pyridine adsorbed on fluorinated α-Al2O3(0001), with 15.3 bridging F per nm², non-dissociative adsorption, θ = 0.73 nm⁻² / RPA@PBEsol//r²SCAN+rVV10 (remark: not checked against measurements) / adsorption energy (negative if bound) -0.25 eV
TiSi2 in Fddd, (113)-oriented surface, outer planes as cut: Si/Si/Ti/Ti at depths of 0.0/0.6/0.8/1.4 Å, axes: 4.8 × 8.3 × 8.5 Å / optB88-vdW//rev-vdW-DF2 (remark: not checked against measurements) / electron work function 4.68 eV [lab value: TiSi2 (Fddd): work function = 3.95 eV]
porous OSG (SiCOH) with CH3/Si = 2/3 (Si27C18O45H54 cell), reaction Si-CH3 + NH3 → Si-NH2 + CH4 of one molecule with one Si-CH3 bond, scission of a representative 1.83 Å bond, with 3 O and 1 C around the attacked silicon and 3 H and 1 Si around the leaving carbon, whose other bonds lie 110°, 110° and 112° from it / rev-vdW-DF2 on r²SCAN+rVV10 geometries (remark: not checked against measurements; the glass is a bond-switching model) / energy of the pre-reaction complex relative to the gas-phase molecule and the bare glass -0.31 eV
molecular H2 trapped interstitially in an amorphous In/Ga/Zn oxide, In:Ga:Zn = 1:1:4, averaged over sites lining the voids / HISS + transition-state theory with r²SCAN prefactors (remark: a learned potential made the glass; not checked against measurements) / log10 of the lowest-energy-barrier H2 hop rate per second at 100 °C (charge 0) -0.2 / log10 of the lowest-energy-barrier H2 hop rate per second at 250 °C (charge 0) 3.3 / log10 of the lowest-energy-barrier H2 hop rate per second at 400 °C (charge 0) 5.3